DFT results

Ce2AgAuSi2 [P3m1], uniaxial strain ∥ [1-100]: -4.5% / PET-OMat-S (machine-learned potential) (remark: doubtful) / energy relative to the unstrained cell 16.60 meV/atom / uniaxial stress, positive in tension -5.475 GPa
AgSnGaF6 [P3], +0.75% biaxial strain in the (0001) plane / rev-vdW-DF2 / energy relative to the unstrained cell 0.235 meV/atom / mean in-plane stress, positive in tension 0.704 GPa